Calculated properties

Within ωB97X-D3(BJ), gaseous AgS⁻ (singlet, anion of: silver monosulfide) is found to have a Ag-S distance of 2.244 Å.